First-principles data

* Ca2RuIr3Ga4 (P-4m2): DFT (r2SCAN) number of 4d electrons per ruthenium atom in filled states 7.6, centre of gravity of the occupied Ru 4d states with respect to the Fermi energy -1.55 eV, number of 5d electrons per iridium atom in filled states 8.3, centre of gravity of the occupied Ir 5d states with respect to the Fermi energy -2.40 eV, number of 4s electrons per gallium atom in filled states 1.2, centre of gravity of the occupied Ga 4s states with respect to the Fermi energy -6.87 eV
* BaEuGa4O8 (Imm2): DFT (r2SCAN) number of 5p electrons per barium atom in filled states 5.9, centre of gravity of the occupied Ba 5p states with respect to the Fermi energy -14.64 eV, number of 5d electrons per europium atom in filled states 0.8, centre of gravity of the occupied Eu 5d states with respect to the Fermi energy -6.22 eV, number of 4f electrons per europium atom in filled states 6.6, centre of gravity of the occupied Eu 4f states with respect to the Fermi energy -0.15 eV
* Sr2CoMnO6 (I4/mmm): r2SCAN+U number of 3d electrons per cobalt atom in filled states 6.8, centre of gravity of the occupied Co 3d states with respect to the Fermi energy -4.88 eV, number of 3d electrons per manganese atom in filled states 4.8, centre of gravity of the occupied Mn 3d states with respect to the Fermi energy -3.71 eV, number of 2p electrons per oxygen atom in filled states 5.1, centre of gravity of the occupied O 2p states with respect to the Fermi energy -2.30 eV
* C4H12AlF5N10 (Fdd2): r2SCAN+rVV10 number of 3p electrons per aluminum atom in filled states 0.5, occupied Al 3p band centre relative to the VBM -5.73 eV, number of 2p electrons per carbon atom in filled states 1.9, occupied C 2p band centre relative to the VBM -6.99 eV, number of 2p electrons per nitrogen atom in filled states 3.6, occupied N 2p band centre relative to the VBM -5.68 eV
* La2PdAg3 (Pmm2): DFT (r2SCAN) number of 5d electrons per lanthanum atom in filled states 2.2, centre of gravity of the occupied La 5d states with respect to the Fermi energy -2.17 eV, number of 4f electrons per lanthanum atom in filled states 0.2, centre of gravity of the occupied La 4f states with respect to the Fermi energy -2.05 eV, number of 4d electrons per palladium atom in filled states 9.3, centre of gravity of the occupied Pd 4d states with respect to the Fermi energy -2.88 eV
* Tl2Rh2SnS6 (P-31m): DFT (r2SCAN) number of 6s electrons per thallium atom in filled states 1.9, occupied Tl 6s band centre relative to the VBM -4.72 eV, number of 6p electrons per thallium atom in filled states 0.9, number of 4d electrons per rhodium atom in filled states 7.8, occupied Rh 4d band centre relative to the VBM -2.37 eV, number of 5s electrons per tin atom in filled states 1.3
* SrPtGeSi (Cmcm): DFT (r2SCAN) number of 3p electrons per silicon atom in filled states 2.9, centre of gravity of the occupied Si 3p states with respect to the Fermi energy -3.76 eV
* BiInSe2 (C2/m): r2SCAN+rVV10 number of 5p electrons per indium atom in filled states 1.6, number of 4p electrons per selenium atom in filled states 4.5, centre of gravity of the occupied Se 4p states with respect to the Fermi energy -2.81 eV
* BaCo2Ga6Al3 (P6/mmm): DFT (r2SCAN) number of 5p electrons per barium atom in filled states 5.9, centre of gravity of the occupied Ba 5p states with respect to the Fermi energy -14.03 eV, number of 3d electrons per cobalt atom in filled states 8.1, centre of gravity of the occupied Co 3d states with respect to the Fermi energy -2.11 eV, number of 4s electrons per gallium atom in filled states 1.1, centre of gravity of the occupied Ga 4s states with respect to the Fermi energy -6.42 eV
* MoTeS (R3m): r2SCAN+rVV10 number of 4d electrons per molybdenum atom in filled states 5.3, occupied Mo 4d band centre relative to the VBM -3.12 eV, number of 5s electrons per tellurium atom in filled states 1.8, occupied Te 5s band centre relative to the VBM -11.80 eV, number of 5p electrons per tellurium atom in filled states 4.0, occupied Te 5p band centre relative to the VBM -3.72 eV
* Li(XeF2)3(AsF6) (P2_1): r2SCAN+rVV10 number of 4s electrons per arsenic atom in filled states 0.6, occupied As 4s band centre relative to the VBM -8.82 eV, number of 4p electrons per arsenic atom in filled states 0.9, occupied As 4p band centre relative to the VBM -5.01 eV, number of 5p electrons per xenon atom in filled states 4.6, occupied Xe 5p band centre relative to the VBM -1.91 eV
* Ag2InBi2 (P2_1/m): r2SCAN+rVV10 number of 4d electrons per silver atom in filled states 9.8, centre of gravity of the occupied Ag 4d states with respect to the Fermi energy -5.19 eV, number of 5s electrons per indium atom in filled states 1.5, centre of gravity of the occupied In 5s states with respect to the Fermi energy -5.26 eV, number of 5p electrons per indium atom in filled states 2.0, centre of gravity of the occupied In 5p states with respect to the Fermi energy -3.26 eV